Compound; Symmetry; System; Functional; Remark; Result
the reaction ScCp3* → Sc(cyclo[CCHCHCHCH])Cp2* + H* on Al/Sc-terminated Al3Sc(111) precovered with 2.5 (Cp) per nm²; -; 2.03 nm² cell; harmonic transition-state theory on optB88-vdW//rev-vdW-DF2; "the same calculation in rev-vdW-DF2 missed its lab check on clean surfaces' barriers; the surface itself rearranges; any barrier to entering the layer is left out; only an estimate, as no saddle converged; may be too fast, as any rise to the separated fragments isn't counted"; log10 of the reaction probability per collision from the gas (300 °C, if the layer doesn't block it) -1.0
a Si vacancy near the interface of SiO2 on the polar faces of 4H-SiC (model 4); -; 1.3 Å into the 4H-SiC from interface 2, the C face, (000-1), of 4H-SiC against SiO2, at a site bonded to 4 C, Fermi level at the VBM of 4H-SiC, against Si; HISS; "one site in one model; the defect moves or rebonds away from this site; includes a wider rearrangement of the stack; not checked against measurements"; formation energy (charge +2) 0.11 eV
α-cristobalite SiO2(101) surface with 4.9 single silanol groups per nm²; -; band of the antisymmetric In-O stretch of OH bonded to In (one mode per cell) at the reacting site before the step In-O-H* + HfCl4 → In-O-HfCl3* + HCl (earlier: InMe3 binds at O-H and loses Me as CH4, then H2O replaces the grafted group's Me with OH, releasing CH4 (twice)), lateral cell size 1.6 nm²; r2SCAN+rVV10; such values missed their lab check in r2SCAN+rVV10; harmonic wavenumber 578 cm-1
amorphous SiOₓ with x = 1.75 (modelled as Si40O70); -; one triplet O2 molecule, at one cell's bottleneck, in a ring of 7 Si and 7 O atoms, centred 1.9 Å from the nearest atom of the undisturbed glass, closest contact O to O 2.48 Å; r2SCAN on r2SCAN+rVV10 geometries; "not checked against measurements; the glass is a bond-switching model; the search can miss sites where the gas takes an electron or reacts"; "barrier to permeation (highest point of the easiest path through the glass, relative to the free gas) 1.09 eV; barrier to diffusion (highest point of the easiest path through the glass, relative to the lowest site) 1.19 eV"
InGaZnO4 in the amorphous state; -; "O atom (bonded to 1 In, 2 Ga and 1 Zn; 2.81 Å from the defect) at an O vacancy holding one H (charge -1; as H on metal; the missing O was bonded to 1 In, 1 Ga and 1 Zn; nearest metals Ga at 1.7 Å, Zn at 1.7 Å, In at 2.4 Å, Ga at 2.6 Å and In at 2.9 Å)"; r2SCAN; "such values missed their lab check; a learned potential made the glass; it may ionize in a larger cell; metals trap two of the electrons, and in HSE06 such forms are almost never as stable as charge +1; the sign means little, as η is near 1"; "quadrupole coupling C_Q of ¹⁷O 3.29 MHz; field-gradient asymmetry η 0.90"
a-InZnO (In:Zn = 2:1); -; "O atom (bonded to 4 In; 3.93 Å from the defect) at interstitial H (charge -1; as H on metal; nearest metals In at 1.8 Å, In at 2.1 Å, In at 2.4 Å, Zn at 3.0 Å and Zn at 3.1 Å)"; LAK on r2SCAN geometries; "such values missed their lab check; a learned potential made the glass; usually not the lowest form at this charge"; quadrupole coupling C_Q of ¹⁷O -2.42 MHz
reaction Ir(C2H4)2(Cp)* → Ir(C2H4)2* + (Cp)* on Si-terminated IrSi(011) (axes b < a < c); -; -; optB88-vdW//rev-vdW-DF2; this method puts whole depositions too far uphill; reaction energy (each species adsorbed separately) -1.27 eV
amorphous Al2O3 on an amorphous InGaZn4O7 substrate; -; "Zn atom (bonded to 2 O at 1.96 to 2.09 Å and 1 Ga at 2.38 Å; 1.7 Å from the defect's centre; 0.1 Å into the amorphous Al2O3 from the interface) at an O vacancy (charge 0; 1.0 Å into the amorphous InGaZn4O7 from the interface) in a stack"; HSE06; "one small model of the interface; includes a wider rearrangement of the stack; atoms move off their sites"; intrinsic-atomic-orbital (IAO) charge of Zn (ground state) 1.32 e
Ag3Sn; Pmmn; D0a structure, axes b < c < a, in shear on (010) along [001], other stresses relaxed; PBEsol; the same calculation in r2SCAN missed its lab check; ideal shear strength (first peak of the true stress) 2.48 GPa
4H-SiC; P6_3mc; ruthenium at an interstitial site (Ru_i), 4H polytype, charge -1, spin 1/2, about C1 symmetry, nucleus: Si with 4 C at 1.86 to 2.01 Å and 1 Ru at 2.28 Å, 2.28 Å from the atom with the most spin; HSE06; the isotropic part lacks core polarization; "principal ²⁹Si hyperfine value (smallest in size) 13.7 MHz; principal ²⁹Si hyperfine value (middle in size) 15.4 MHz; principal ²⁹Si hyperfine value (largest in size) 16.3 MHz"
beta-Si3N4 (0001) (clean surface); -; "F atom (in F3Si; bonded to Si, and to Si of the surface) of reacted SiF4 (split into F3Si (on N and Si) and F (on Si)), adsorbed at a surface density of 0.67 × 10¹⁴ per cm²"; PBEsol ΔSCF on r2SCAN+rVV10 geometries; "its lab check passed, but had no case like this; the surface is metastable, as it has a lower form; other products may be lower"; core-level F 1s binding energy (from the vacuum level of the adsorbate-free surface, calibrated to one measured line) 694.61 eV
MnCl2(10-14); -; reaction Mn* + Cl* + HCOOH(g) → Mn(HCOO)* + HCl(g) at a top Mn atom (originally bonded to 5 Cl), lateral cell area of 1.58 nm²; rev-vdW-DF2//r2SCAN+rVV10; not checked against measurements; reaction energy of the ligand's uptake 0.18 eV
Co; Fm-3m; Ti_Co-N_i pair, supercell of 108 sites, pair distance 3.92 Å, 1 shared host neighbour, N with 6 neighbouring Co; PBEsol on rescaled r2SCAN geometries; not checked against measurements; binding energy (positive if they attract) -0.028 eV
zinc blende ZnS with Mg on 41.7% of the cation sites; -; stress-free, one quasi-random Zn28Mg20S48 cell; r2SCAN+rVV10; -; "effective coordination number of Zn 4.0; mean bond length of Zn 2.339 Å; effective coordination number of Mg 4.0; mean bond length of Mg 2.428 Å; effective coordination number of S 4.0; mean bond length of S 2.372 Å"
m-ZrO2; -; vanadium-on-zirconium substitution, charge +2, spin 1/2, about C1 symmetry, nucleus: O with 3 Zr at 2.15 to 2.22 Å and 1 O at 2.42 Å, with the most spin; r2SCAN on HSE06 geometries; a lower, rearranged state exists; "quadrupole coupling eQVzz/h of ¹⁷O -11.1 MHz; net spin on the atom (in its Voronoi cell) 0.696 electrons"
reaction HCOOH* → HCO* + OH* on Ru(0001) precovered with 1.9 (MeCp) per nm²; -; simulation cell of 1.59 nm² in the surface plane; r2SCAN+rVV10//rev-vdW-DF2; "the same calculation in rev-vdW-DF2 missed its lab check on clean surfaces' barriers; an adsorbed state may be short-lived"; reverse activation barrier from the separately adsorbed products 1.04 eV